Calculated properties

- PtZrS3Se in Pm: RPA@r2SCAN ΔHf -1.03 eV atom⁻¹